tantalum disilicide(001) surface in I4/mmm, 4.1 Å thick film | revPBE | density of states within about 0.2 eV of the Fermi level: 0.744 states/eV per atom
ordered InTe0.5Se0.5 in P4/mmm | PBE | density of states within about 0.2 eV of the Fermi level: 0.449 states/eV per atom | mean Fermi velocity: 8.282 10⁵ m/s
TaSi4C5 in P3m1, gallium atom occupying a silicon lattice site (site 4 of 4), site fraction 1/28 | rev-vdW-DF2 | density of states within about 0.4 eV of the Fermi level: 0.198 states/eV per atom
bcc iron(111) surface in Im-3m, 10.6 Å thick film | PBE | net magnetic moment: 2.38 μB/atom